First-principles data

formula  system  method  remark  result
interstitial O in amorphous InGaZnO4  at a site where it rests at charge 0 as a peroxide ion, with O bonded to Ga at 1.95 Å, Ga at 2.16 Å, and O bonded to Zn at 1.99 Å, Ga at 2.03 Å  DD-PBE0  a learned potential made the glass; not checked against measurements, and a related check on crystals missed; a single hole may be bound too weakly; one site in one model; includes a lasting rearrangement of the glass  effective correlation energy U -1.47 eV
interstitial H near the interface of nitrided SiO2 on 4H-SiC(11-20)  1.5 Å into the 4H-SiC from interface 2, bonded to 1 N at charge +1, bonded to 2 Si at charge -1  r2SCAN  one site in one model; its depth differs with its charge; the same calculation in HSE06 missed its lab check  effective correlation energy U (charge 0) 0.39 eV